Computed values

Formula; Space group; Theory; Shortest center-to-vertex distance in the Mn coordination polyhedron [Å]; First-shell Mn bond distance (max.) [Å]
monoclinic MnO4Ti; P2_1/c, No. 14; r2SCAN; 1.872; 1.914